Simulation summary

According to optB88-vdW, a vanadium atom occupying a Mo lattice site in Al4CuMo (space group P4/mmm) (1 in 4) has a density of states within about 0.4 eV of the Fermi level of 0.556 states/eV per atom, a spin polarisation near the Fermi level of 3.28 % and a largest spin moment on one atom of 1.129 μB.

At the HSE level, a neutral F interstitial defect in spinel copper cobaltite (28-atom cell) shows a density of states within about 0.4 eV of the Fermi level of 0.000 states/eV per atom, a net spin moment of the cell of 5 μB and a largest spin moment on one atom of 1.008 μB.

At the r2SCAN-L level, a Nb atom occupying an Al lattice site in B20 AlPd (1 in 16) shows a density of states within about 0.4 eV of the Fermi level of 0.227 states/eV per atom.

At the r²SCAN level, GaPd2Mn (space group P4/mmm) shows a density of states within about 0.4 eV of the Fermi level of 0.419 states/eV per atom, a spin polarisation near the Fermi level of -34.32 % and a largest spin moment on one atom of 4.081 μB.

According to r2SCAN+rVV10, a Cr atom occupying a Re lattice site in ReLi2O3 (space group R-3c) (1 in 8) has a density of states within about 0.4 eV of the Fermi level of 0.167 states/eV per atom, a spin polarisation near the Fermi level of 72.92 %, a net spin moment of the cell of 22.98 μB and a largest spin moment on one atom of 2.682 μB.

At the mBEEF level, a Ga atom occupying a Ge lattice site in Nb4GeC2Sb (space group P-6m2) (1 in 4) shows a density of states within about 0.4 eV of the Fermi level of 0.454 states/eV per atom.

According to GGA-PBEsol, a neutral As-on-Cu antisite (4-fold site) in AuCu3La2As4 (space group P-4m2) (40-atom cell) has a density of states within about 0.4 eV of the Fermi level of 0.349 states/eV per atom.

According to rVV10, Sb2SSeTe (space group P1) (remark: doubtful: it relaxed to a cell whose proportions differ from the given one's by over 8%) has a density of states within about 0.4 eV of the Fermi level of 0.102 states/eV per atom.